According to PBEsol+DMFT, TiMnPdCd (Pmmm) (-0.75% biaxial strain in the (010) plane) has a largest local d moment surviving at long times in the paramagnet of 1.959 μ_B, a largest unscreened (instantaneous) d-shell local moment of 2.697 μ_B and a mass enhancement factor of 3.215.

According to GGA-PBEsol, NbTi5 (Amm2) has a ΔEf of 0.0 eV atom⁻¹.

At the rev-vdW-DF2 level, Fe5Mn2Pt3 (P2/m) (using the Mn2Fe5Ni3 cell parameters) shows a net magnetization of 0.4 μ_B/atom.

Experiment gives ZnSiP2 (chalcopyrite, I-42d) a band gap of 2.07 eV (pseudodirect). At the HSE06 hybrid DFT level, ZnSiP2 (Pna21) shows a calculated band-gap energy of 2.3 eV.

At the r2SCAN meta-GGA level, AgIn3Pt (P2/m) shows an average Ag-site bond length (10 nearest neighbors) of 2.940 Å.

In experiments on Ar (solid, Fm-3m), the density is 1.65 g/cm³ (frozen solid). At the HSE06+D3 level, bcc Ar (Im-3m) shows a lattice constant a of 4.447 Å, a density of 1.509 g/cm³ and a mean nearest-neighbour distance of 3.851 Å.

At the PBEsol+DMFT level, AgNi2Pb (Fm-3m) shows a largest local d moment surviving at long times in the paramagnet of 0.077 μ_B, a largest unscreened (instantaneous) d-shell local moment of 0.941 μ_B and a mass enhancement factor of 1.435.

According to DFT-LDA, CaCu3Te4 (P-43m) has a ΔEf of -0.2 eV atom⁻¹.

According to r2SCAN meta-GGA, NiW (Pm-3m) (remark: doubtful: the cell is unstable against strain in DFT) has a second-order elastic constant C11 of 159.2 GPa, a second-order elastic constant C12 of 341.8 GPa and a second-order elastic constant C44 of 74.26 GPa.

At the HSE06 hybrid DFT level, Ca2CoPt3 (R-3m) (remark: not the ground state) shows a calculated band-gap energy of 0.0 eV.

At the r2SCAN meta-GGA level, CrMg2N4Ta (P2/m) shows an orientationally averaged effective hole mass (harmonic average) of 1.076 m_e and a maximum local spin moment of 2.725 μ_B.

According to TM, Mo2N3Ta (R32) has a near-Fermi-level density of states (DOS, window half-width ≈ 0.2 eV) of 0.522 states/eV per atom.

At the SCAN level, SnGeSSe3 (P3m1) (remark: doubtful: it includes the strain energy of another functional's geometry) shows a ΔEf of -0.2 eV atom⁻¹.

According to MACE-MPA-0 (machine-learned potential), MgNi8 (I4/mmm) has a K0 of 160 GPa.

According to r2SCAN meta-GGA, B2GeHgO6 (R-3) (under biaxial strain of -1.5% in the (11-20) plane) has an orientationally averaged effective hole mass (harmonic average) of 1.719 m_e, an E(ε) − E(0) of 4.287 meV atom⁻¹ and a mean biaxial stress (tension positive) of -4.333 GPa.

According to HSE06 hybrid DFT, In2Ru (Fddd) has a calculated band-gap energy of 0.0 eV.

At the PBEsol+DMFT level, HfZr2NbS8 (I4/mmm) shows a largest local d moment surviving at long times in the paramagnet of 1.369 μ_B, a largest unscreened (instantaneous) d-shell local moment of 2.000 μ_B and a mass enhancement factor of 2.472.

According to r2SCAN meta-GGA, SnU (R-3m) (remark: doubtful; without LO-TO splitting) has a highest-frequency Γ mode without LO–TO splitting of 148 cm⁻¹.

At the r2SCAN meta-GGA level, GaHf4In (Cmmm) (+1.2% [010] uniaxial strain) shows a maximum first-shell bond length around indium of 2.978 Å and an average lateral strain of -0.492 %.

According to HSE06 hybrid DFT, HgIn4Sb4Te (R3m) has a calculated band-gap energy of 0.2 eV.

At the MGGAC level, Cd3S2Se4Zn3 (Pm) shows a calculated band-gap energy of 1.9 eV.

At the MACE-MPA-0+D3(BJ) (machine-learned potential) level, Ga4SnTe7 (Pc) shows a ΔEf of -0.3 eV atom⁻¹.

According to HSE06 hybrid DFT, SeSr4Te3 (Cmmm) (+2.4% [100] uniaxial strain) has a calculated band-gap energy of 2.4 eV.

At the GGA-PBEsol level, IrMnMoTa (F-43m) shows a near-Fermi-level density of states (DOS, window half-width ≈ 0.2 eV) of 0.851 states/eV per atom, a mean magnitude of the group velocity on the Fermi surface of 2.751 10⁵ m/s, a DOS spin polarization near EF of 64.57 %, a shear modulus (VRH average) of 109.5 GPa, a Hill-averaged Young's modulus of 286.5 GPa and a second-order elastic constant C11 of 366.5 GPa.